[r2SCAN+D3(BJ)] Cu2P(111) surface [Fm-3m, cubic], slab thickness = 12.5 Å: D(E) averaged from about 0.2 eV below to about 0.2 eV above EF = 0.424 states/eV per atom